First-principles data

decomposition of adsorbed cyclo[CH(SiCl₃)CHCHCHCH] to adsorbed cyclo[CH(SiCl₂)CHCHCHCH] and adsorbed Cl on Si-terminated IrSi(011) (cell axes b < a < c) by harmonic transition-state theory on RPBE//rev-vdW-DF2 (remark: the barrier may be too low, as DFT didn't follow the whole path) -> log10 k_fwd (s⁻¹) at 200 °C -7.4, log10 k_fwd (s⁻¹) at 300 °C -3.8, log10 k_fwd (s⁻¹) at 400 °C -1.3, log10 of the reverse rate constant in s⁻¹ at 300 °C, per site at unit coverages -12.0, log10 of the probability of reaction per surface impingement from the gas at 300 °C -19.4
gas-phase dissociative ionization e⁻ + MoMeCl2 → MoMeCl + Cl⁺ + 2 e⁻ by CCSD(T)//ωB97X-D3(BJ) (remark: not checked against measurements) -> thermodynamic threshold (T = 0 K) 16.96 eV
(La_Zr, V_O) defect pair at the 180° domain wall parallel to (010) in the polar orthorhombic Pca2₁ phase of ZrO₂, with tetragonal displacements inverted across the wall and no slip of the polar layers, giving local Pbca order, defect associate of charge +1 occupying (0, 0, 0) and (-0.25, -0.25, -0.25) in reduced coordinates of the nonpolar parent, 3-fold oxygen site, 54 Å² of wall per associate, wall motion taking oxygen across the cation plane by r2SCAN on r2SCAN+rVV10 geometries (remark: not checked against measurements; the defect changes its form as the wall passes; a layer can be half reversed, so the wall's places are only nominal; uncorrected for its images' field, which can attract the wall) -> barrier to the wall stepping through the defect in the more favorable direction 0.677 eV, migration barrier for the domain-wall step through the defect, harder direction 1.848 eV, overall DW propagation barrier across the defect site (easier direction) 0.807 eV, overall activation energy for the domain wall to cross the defect, harder direction 1.929 eV
β-Si3N4(0001) with 6.0 OH and 6.0 NH per nm², reaction C4H12NSi* + H2 → C4H13NSi + H* at a full inhibitor layer of bis(dimethylamino)dimethylsilane (bound by SiMe2(NMe2)2 + H* → SiC4H12N* + C2H7N; 2.0 per nm²), 1.50 nm² cell, gas at 10 Pa by transition-state theory on rev-vdW-DF2//r2SCAN+rVV10 (remark: r2SCAN+rVV10 missed its lab check on layers' densities and losses; the slab has a lower form) -> Arrhenius activation energy Ea with the adsorbed state as initial state, T = 250 °C 2.52 eV, log10 of the surface reaction rate constant relative to the adsorbed state, k in s⁻¹, T = 250 °C -15.4, lg(k_rev/s⁻¹), T = 250 °C -1.7, Arrhenius-form activation energy for release of the gaseous product from the surface at 250 °C 0.39 eV, log10 of the first-order rate constant for desorption of the gaseous product in s⁻¹ at 250 °C 13.0, log10 of the reaction probability per impingement at T = 250 °C -26.8
HfCl₄/GaAs(110)-(OH,H) with one OH on every top Ga and one H on every top As, molecular adsorption, coverage 0.74 nm⁻² by r2SCAN+rVV10 (remark: not checked against measurements; the surface is metastable, as it has a lower form; at best metastable, as a reacted form is lower in r2SCAN+rVV10) -> ΔE_ads (negative means binding) -1.73 eV
O interstitial in amorphous In-Zn-O (In:Zn = 5:1), at a site where it rests at charge 0 as a peroxide ion, with O bonded to In at 2.19 Å, In at 2.26 Å, In at 2.37 Å, and O bonded to In at 2.18 Å, Zn at 2.20 Å, In at 2.23 Å, Fermi level at the conduction band minimum, against ½O2 by DFT-HSE06 (remark: a learned potential made the glass; not checked against measurements, and a related check on crystals missed; a single hole may be bound too weakly; one site in one model; a lower form of another sort isn't counted) -> defect formation energy, q = -1 0.56 eV
single Al adatom on θ-TaN(0001), with a full layer of NH in the places of the next N, unreacted with the surface by r2SCAN+rVV10 (remark: this method missed its lab check; the program warned about an electronic state; the slab's magnetism may be an artefact; an idealized termination) -> adatom binding energy Eb, free-atom reference (positive = bound) 4.00 eV
initially clean bixbyite In₂O₃(111) after adsorption of 10.1 HCl/nm², 1.78 nm^2 surface supercell by r2SCAN+rVV10 (remark: a rebuilt layer, which a real surface needn't reach) -> mean QTAIM (Bader) atomic charge of added H bonded to 1 O 0.62 e, mean bonded H-O interatomic distance, added H attached to 1 O 0.988 Å
co-substituted layered hexagonal AlN (no buckling allowed) with Mg at a cation fraction of 4.17% and O at an anion fraction of 4.17%, stress-free, Al₄₆Mg₂N₄₆O₂ SQS supercell, one configuration by DFT-PBEsol (remark: not checked against measurements) -> total energy difference with respect to the wurtzite phase 163.2 meV per formula unit
Ge (germanium), V_Ge–Fᵢ complex, at the measured lattice, charge -2, spin 1/2, about C1 symmetry, nucleus: Ge with 3 Ge at 2.46 to 2.52 Å and 1 F at 2.60 Å, with the most spin by PBEsol on HSE06 geometries (remark: probably depends on the cell's size; sensitive to the k-mesh) -> spin density integrated over the atom's Voronoi cell 0.146 electrons
lanthanum-doped Al₀.₆₇Sc₀.₃₃N, hexagonal BN-like polymorph with planarity enforced, 8.33% cation-site doping, film constrained in plane to the (0001) net of the wurtzite phase, equibiaxial strain +2%, alloy modeled by one Al₂₈Sc₁₆La₄N₄₈ SQS by DFT (LDA) (remark: the same calculation in HSE06 missed its lab check) -> calculated band gap (counting any defect levels) 1.02 eV
Mo(NH₃)Cl₃(ad) → Mo(HCl)(NH₂)Cl₂(ad) step on the Mo/N termination of β-Mo₂N(001) by optB88-vdW//rev-vdW-DF2 (remark: this method puts whole depositions too far uphill) -> reaction energy for separately adsorbed reactants and products 1.28 eV
a single H adatom on Ag(111) by r2SCAN+rVV10 -> nearest Ag neighbor distance at the minimum-energy binding site 1.93 Å, adatom height at the lowest-energy site, relative to the outermost atom of the clean surface 0.99 Å, Bader charge q in the most favorable site -0.24 e, adatom local spin magnetic moment, magnitude, by Hirshfeld analysis at the energetically most favorable site 0.00 μB, energy of the hcp hollow relative to the fcc hollow 0.005 eV
Al2O3 on Si(001), O atom (bonded to 1 Si at 1.61 Å and 1 Al at 1.74 Å with an angle of 168°; 3.3 Å from the defect's centre; 1.2 Å into the amorphous Al2O3 from the interface) at a Si dangling bond (backed by three Si) (charge 0; spin moment 1 μB; 0.6 Å into the Si from the interface) in a stack by r2SCAN ΔSCF on HSE06 geometries (remark: atoms' shifts narrowly missed their lab check; one small model of the interface; the mean of any spin-split line) -> O 1s core-level shift with respect to the mean binding energy in the interior of a-Al₂O₃ without the defect -1.07 eV
α-cristobalite SiO2(101) with 4.9 single silanols per nm², reaction O-SiMe3* + O → O-SiMe2(CH2)* + OH (hydrogen abstraction by a radical; following O-H* + SiMe3(NMe2) → O-SiMe3* + HNMe2; the grafted Si is bonded to one O of the surface), 1.63 nm² cell by rev-vdW-DF2//r2SCAN+rVV10 (remark: not checked against measurements) -> ΔE‡ (from the adsorbed state) -0.03 eV, ΔETS with reactants at infinite separation as reference -0.14 eV
a free-standing (101) film of 3 cation layers cut from tetragonal (P42/nmc) ZrO2, indexed on a 3.6 × 3.6 × 5.2 Å cell, bare by HSE06 on r2SCAN+rVV10 geometries (remark: this method missed its lab check; the k-mesh can miss a band edge) -> ionisation energy from the bulk band edge (mean of both faces) 8.28 eV